First-principles data

MgCdZn$_2$O$_4$ (No. 6); PBE+D3(BJ); mean electron effective mass 0.17 electron masses
rutile VO2 (P42/mnm); GGA-PBE; net magnetic moment 0.33 μB per atom
Al2Se3 (Cc), (010) surface, 10.0 Å film; CHGNet 0.3.0 (machine-learned potential); surface energy 0.23 J/m²
cobalt metal, (0001)-cut slab, around 14 angstroms thick, outermost cobalt swapped out for rhodium; GGA-PBE; mean distance to the nearest neighbour 2.481 Å; height between the outermost atoms 12.34 Å; distance from a replaced site to the nearest atom of the rest of the film 2.578 Å
ordered Ga$_{0.5}$Al$_{0.5}$N (No. 8), neutral vacancy on the aluminum sublattice (site 3 of 3), simulation box of 24 atoms; LDA (remark: doubtful: the moment doesn't fit the electron count, so bands are partly filled on this k-mesh); net spin moment of the cell 1.189 μB; largest spin moment on one atom 0.209 μB
Ta$_5$NbC$_6$ (No. 10), tantalum-site titanium (site 3 of 3), on 1 of 10 sublattice sites; GGA-PBE; lattice constant a 5.476 Å; lattice constant b 3.161 Å; lattice constant c 7.735 Å; mean distance from the doped site to its 6 nearest neighbours 2.219 Å; change in volume per atom -0.696 %
Hf$_2$ZrS$_5$Te (No. 156), neutral vacancy on the zirconium sublattice, 36-atom supercell, referenced to the pure elements; PBE+D3(BJ) (remark: doubtful); formation energy 8.58 eV
PbCdTe$_2$ (No. 166); GGA-PBEsol (remark: without LO-TO splitting); highest zone-center phonon frequency 113 cm⁻¹
YTaBr$_2$Cl$_6$ (No. 1); PBE+D3(BJ); density 3.638 g/cm³; mean distance to the nearest neighbour 2.420 Å; lattice constant a 6.335 Å; lattice constant b 6.356 Å; lattice constant c 7.532 Å; mean distance from Cl to its nearest neighbour 2.393 Å
bismuth oxytelluride (No. 139), oxygen-site phosphorus, P doping level: 5.56%; GGA-PBEsol (remark: doubtful); density of states within about 0.4 eV of the Fermi level 0.129 states/eV per atom
Sn$_2$GeSiO$_8$ (No. 35), tin-site bismuth (site 1 of 2), on 1 of 8 sublattice sites; PBE+D3(BJ) (remark: doubtful: the moment doesn't fit the electron count, so bands are partly filled on this k-mesh); calculated widest gap near the Fermi level 0.453 eV; calculated gap between filled and empty levels 0.000 eV
KYS$_2$ (No. 166), (11$\bar{2}$0) face, thickness t = 4.1 Å; r²SCAN; electron affinity 2.01 eV
ordered PtGe$_{0.5}$Si$_{0.5}$ (No. 31); GGA-PBE; density of states within about 0.2 eV of the Fermi level 0.234 states/eV per atom
CdRh$_2$O$_4$ (No. 227); r²SCAN; calculated band gap 1.23 eV
CaGa$_2$Sb$_2$ (No. 166), (11$\bar{2}$0) face, thickness t = 4.4 Å; GGA-PBE; surface energy 0.45 J/m²
TcNi (No. 123); GGA-PBE; density of states within about 0.4 eV of the Fermi level 1.167 states/eV per atom; Drude plasma energy (mean over directions) 7.361 eV; Drude plasma energy (in the basal plane) 7.677 eV; Drude plasma energy (along c) 6.684 eV; resistivity times mean free path, ρλ (mean over directions) 4.524 10⁻¹⁶ Ω m²; resistivity times mean free path, ρλ (in the basal plane) 4.411 10⁻¹⁶ Ω m²
molybdenum, neutral hydrogen at an interstitial site, 32-atom supercell, referenced to the pure elements; r2SCAN+SOC (remark: doubtful: it includes the strain energy of another functional's geometry); formation energy 0.57 eV
B2 nickel monoaluminide (No. 221), (110) face, thickness t = 18.2 Å; PET-OMat-S (machine-learned potential); surface energy 1.57 J/m²
MgCd$_2$Zn$_3$O$_6$ (No. 156); vdW-DF-C09; calculated gap between filled and empty levels 0.197 eV
GeSi$_{13}$ (No. 8), neutral germanium-on-silicon antisite defect (site 1 of 13), 42-atom supercell, Si-rich conditions; GGA-PBE (remark: doubtful: it includes the strain energy of another functional's geometry); formation energy -0.07 eV
Au5CuSn6 (P-3m1), neutral Au vacancy (site 2 of 3), 36-atom cell; RPBE; density of states within about 0.4 eV of the Fermi level 0.339 states/eV per atom
NiAgCu$_2$ (No. 11), (010) face, thickness t = 4.0 Å; GGA-PBEsol (remark: doubtful); density of states within about 0.2 eV of the Fermi level 0.717 states/eV per atom
Mg2AuCu3 (R-3m), neutral Mg-on-Au antisite, under -0.75% of biaxial strain in the (0001) plane ({111} on the underlying cubic axes), 24-atom cell, from the pure elements; WC (remark: doubtful: it includes the strain energy of another functional's geometry); formation energy 0.96 eV
GaAlP2 (P3m1), (11-20) surface, 7.7 Å film; r²SCAN; mean distance to the nearest neighbour 2.319 Å; distance between the film's outermost nuclei 6.135 Å; shortest distance between two atoms 2.291 Å